compound  symmetry  theory  shear modulus of elasticity [GPa]  Young's modulus [GPa]  Poisson's ratio ν  ρ [g cm⁻³]  B [GPa]  universal elastic anisotropy index
Ag4ZnAl  Cmmm  r²SCAN  23.8  66.4  0.40  8.94  107  23
YbRe2  P6_3/mmc  r²SCAN  61.7  168  0.37  16.7  208  0.32
U2Ni2Sn  P4/mbm  r²SCAN  39.5  106  0.34  12  109  0.39
NiF3  C2/m  r2SCAN+U+rVV10  20.0  51.2  0.28  4.16  30.7  3.2
Y2RuIn  P4/mmm  r²SCAN  38.5  99.8  0.30  7.05  79.5  0.98
HfZrCo  Ima2  r²SCAN  35.2  96.3  0.37  9.95  119  1.9
Ti2FeRh9  P4/mmm  r²SCAN  136  345  0.27  10.8  250  0.56
PbZrO4  I4_1md  r²SCAN  72.3  191  0.32  7.45  175  2.0
B3AsO6  C2  r²SCAN  39.2  96.0  0.23  3.14  40.6  8.4
ZrSn2  P6_222  r²SCAN  65.5  161  0.23  8.00  96.8  0.38
LaIr2GeP  P4/nmm  r²SCAN  73.5  194  0.32  11.8  178  0.26
Ba2Ag6Ga3  P-62m  r²SCAN  11.2  31.4  0.40  7.20  50.6  0.47
CaHf2Ir2  I4/mmm  r²SCAN  34.1  94.1  0.38  11.8  130  0.79
CaIrZnGe2  I-4m2  r²SCAN  37.8  101  0.33  8.10  98.2  0.45
Ca2LaSnN  P4/mmm  r²SCAN  52.6  125  0.19  4.77  66.4  0.05
Pd4PtZn5  P4/mmm  r²SCAN  64.4  171  0.33  11.3  168  0.86